{"formula": "clean α-Al2O3(0001)", "case": "surface Al atom (bonded to 3 O, and to F of the adsorbate; 0.2 Å above the adsorbate-free surface's top heavy atom) beside intact adsorbed hexafluorobutadiene, θ = 0.73 nm⁻²", "xc": "r²SCAN+rVV10", "shortest bond length Al-O [Å]": 1.70, "longest bond length Al-O [Å]": 1.71, "bond length Al-F (to the adsorbate) [Å]": 1.92}